Calculated properties

crystal & space group & case & functional & remark & result \\
\hline
Fr$_{2}$PoCl$_{4}$Br$_{2}$(101) slab & #139 & 12.4 Å slab & HSE12 & - & CBM depth below vacuum 2.9 eV \\
Mg3RhAg2 & P-3m1 & neutral Mg-on-Rh antisite, 48-atom cell, from the pure elements & TM & doubtful: it includes the strain energy of another functional's geometry & defect formation energy 1.1 eV \\
NiNbP$_{2}$(10$\bar{1}$0) slab & #194 & 11.6 Å slab & PET-OMat-S (machine-learned potential) & - & surface energy per unit area 1.6 J/m² \\
Co$_{4}$InSe$_{8}$ & #216 & - & DFT (r2SCAN) & - & density of states within about 0.4 eV of the Fermi energy 0.547 states/eV per atom \\